Simulation summary

Calculations on Hf substituting for La in MgLa2Zn in P4/mmm (1 in 16) with r2SCAN yield a substitution energy E<sub>sub</sub> of 1.24 eV. With HSE12s, we obtain for the (110) surface of YZr2Ga in Cmcm (4.2 Å film) (remark: doubtful: it includes the strain energy of another functional's geometry) a surface formation energy of 1.60 J m⁻². Calculations on rhombohedral Al<sub>4</sub>NP<sub>3</sub> in R3m, No. 160 with MACE-MPA-0+D3(BJ) (machine-learned potential) yield a shear modulus (VRH average) of 40.86 GPa, a Young's modulus (Voigt–Reuss–Hill average) of 108.7 GPa, a stiffness matrix element C11 of 158.5 GPa, a stiffness matrix element C12 of 75.97 GPa, a stiffness matrix element C13 of 70.13 GPa and a stiffness matrix element C33 of 213.6 GPa. Calculations on monoclinic Na<sub>2</sub>LiCa<sub>6</sub>N<sub>3</sub>Te<sub>3</sub> in C2/m, No. 12 with HSE06 yield an energy of mixing ΔE<sub>mix</sub> (reference states: LiCa<sub>2</sub>NTe and NaCa<sub>2</sub>NTe, both in space group P4/mmm) of 1.479 meV atom⁻¹.